Calculated properties

(100)-oriented Mg2 Rh3 Sn1 surface in Cmmm, orthorhombic | r2SCAN | surface energy: 1.72 J/m²
(001)-oriented orthorhombic perovskite lanthanum gallate surface | r2SCAN | surface energy: 1.35 J/m²
(010)-oriented P2 Pr3 surface in C2/m, monoclinic | r2SCAN+D4 | surface energy: 1.00 J/m²
(112̄3)-oriented Mn3 Ni1 Zr2 surface in R3̄m, rhombohedral | r2SCAN | surface energy: 1.96 J/m²